Computed values

silylation channel of the gas-phase SiCl4 + Si2H6 reaction leading to SiH3SiCl3 + SiH3Cl by CCSD(T)//ωB97X-D3(BJ) (remark: not checked against measurements) => heat of reaction ΔH at 298 K -1.7 kJ/mol
amorphous In-Ga-Zn-O (In:Ga:Zn = 2:1:3), H atom (neighbours In at 1.93 Å (which has 5 O), In at 2.00 Å (5 O); nearest O at 2.54 and 2.59 Å) at an O vacancy holding one H (charge 0; as H on metal; the missing O was bonded to 3 In and 1 Zn; nearest metals In at 2.0 Å, In at 2.1 Å, Zn at 2.4 Å, Zn at 3.2 Å and Zn at 3.2 Å) by LAK on r2SCAN geometries (remark: not checked against measurements; a learned potential made the glass; it may ionize in a larger cell; this form is never the stable one in HSE06) => isotropic ¹H HFCC 13.5 MHz, ¹H hyperfine coupling tensor principal component (smallest in magnitude) 12.7 MHz, middle eigenvalue of the ¹H hyperfine matrix (ordered by magnitude) 12.8 MHz, ¹H hyperfine coupling tensor principal component (largest in magnitude) 14.9 MHz
BH3 on Ir(211) by rev-vdW-DF2 (remark: some starts fell apart, so it may be short-lived) => nearest-neighbour B_ads–Ir_surf distance 2.16 Å, nearest-neighbour H_ads–Ir_surf distance 1.88 Å, longest boron-hydrogen bond length in the adsorbate 1.31 Å
water-solvated [SrF(OH)(H2O)6] complex, dodecahedral, singlet by B3LYP-D4/C-PCM with 12 explicit outer waters => average strontium–fluorine bond length 2.498 Å, mean Sr–O(hydroxo) distance 2.548 Å, d_avg(Sr–OH₂) 2.707 Å, number of H-bonds donated to outer-shell waters 13, H-bond count with outer waters (solute as acceptor) 8
gas-phase reaction GaH2(OEt) → GaH2 + OEt by CCSD(T)//PBE0-D3(BJ) (remark: not checked against measurements) => bond dissociation enthalpy, ΔH_298 405.1 kJ/mol
SiClI3 adsorbed on the Si-terminated TiSi(210) surface (b < c < a) by r2SCAN+rVV10//rev-vdW-DF2 (remark: the same calculation in rev-vdW-DF2 missed its lab check; an adsorbate has partly split; some starts fell apart, so it may be short-lived) => adsorption energy E_ads (negative = bound) -2.14 eV, ΔE_form (ref. HCl(g), SiH4(g), HI(g), H2(g)) -5.00 eV
the gas-phase ligand exchange RuCl2(CO)3 + BH3 → RuHCl(CO)3 + BH2Cl by CCSD(T)//ωB97X-D3(BJ) (remark: not checked against measurements) => heat of reaction ΔH at 298 K -90.6 kJ/mol
OH-terminated m-HfO2(-111) (terminal OH: 2.3 nm⁻², bridging OH: 2.3 nm⁻²), N atom (in C6H18N3Zr; bonded to 2 C and Zr, and to Hf of the surface; one of 2 alike) of the adsorbed product of the step O-H* + Zr(NMe2)4 → O-Zr(NMe2)3* + HNMe2, coverage 0.76 per nm² by r2SCAN ΔSCF on r2SCAN+rVV10 geometries (remark: not checked against measurements; the product may have lower forms) => N 1s core-level shift relative to N bonded to 2 C and Zr in gas-phase Zr(NMe2)4 0.19 eV, ΔEB(N 1s), initial-state part (vs. N bound to 2 C and Zr in gas-phase Zr(NMe2)4) 1.21 eV, final-state (screening) part of the N 1s shift (relative to N bonded to 2 C and Zr in gaseous Zr(NMe2)4) -1.02 eV